With DFT-r2SCAN, we obtain for PtCu in No. 221 a formation energy from the elements of -0.12 eV atom⁻¹. Calculations on Y<sub>3</sub>UOs<sub>4</sub> in No. 229 with DFT-PBE yield an average volume per atom of 19.7 Å^3/atom. With DFT-r2SCAN, we obtain for BaHgF<sub>4</sub> in No. 140 an average volume per atom of 17.8 Å^3/atom. Calculations on dimanganese nitride in No. 129 with DFT-PBE yield an average volume per atom of 9.9 Å^3/atom.